Simulation summary

According to rev-vdW-DF2 on r2SCAN+rVV10 geometries, one silver atom on a free-standing graphene sheet with a 21.8° tilt boundary of 5- and 7-membered carbon rings (remark: not checked against measurements) has a through-plane migration barrier across the sheet from the landing site of 7.43 eV.